Computed values

Formula  System  Functional  Remark  Bond dissociation energy at 0 K [eV]
gas-phase dissociation Cu(acac) → Cu + acac  acac: acetylacetonato  ωB97M-V//ωB97X-D3(BJ)  not checked against measurements  3.41
gas-phase dissociation CH3CHFCH3 → iPr + F  parent molecule: 2-fluoropropane  B2GP-PLYP-D3(BJ)//ωB97X-D3(BJ)  not checked against measurements  4.81
gas-phase atomization of CrF to Cr + F  -  r²SCAN-D4//ωB97X-D3(BJ)  not checked against measurements  4.97
gas-phase dissociation BMe(OMe)2 → B(OMe)2 + CH3  -  CCSD(T)//ωB97X-D3(BJ)  not checked against measurements  4.51
gas-phase dissociation Hf(NEt2)3 → Hf(NEt2)2 + NEt2  -  B2GP-PLYP-D3(BJ)//ωB97X-D3(BJ)  not checked against measurements  3.97
Cl atom loss from gaseous HfCl3(OCH2CF3) to form HfCl2(OCH2CF3)  -  B2GP-PLYP-D3(BJ)//ωB97X-D3(BJ)  not checked against measurements  5.30
the gas-phase dissociation SnMe3(CH2Ph) → SnMe3 + CH2Ph  -  r²SCAN-D4//ωB97X-D3(BJ)  not checked against measurements  2.22
Cl atom loss from gaseous SiFCl2 to form SiFCl  -  CCSD(T)//ωB97X-D3(BJ)  not checked against measurements  2.69
gas-phase dissociation MoCl5(OMe2) → MoCl5 + Me2O  -  r²SCAN-D4//ωB97X-D3(BJ)  not checked against measurements  0.64
gas-phase atomization of NiI to Ni + I  -  PBE0-D3(BJ)//ωB97X-D3(BJ)  not checked against measurements; includes a large, rough spin-orbit shift  2.85
gas-phase dissociation Al(iBu)2 → Al(iBu) + iBu  -  CCSD(T)//ωB97X-D3(BJ)  not checked against measurements  1.76
F atom loss from gaseous BF(NH2)2 to form B(NH2)2  -  ωB97M-V//ωB97X-D3(BJ)  not checked against measurements  7.27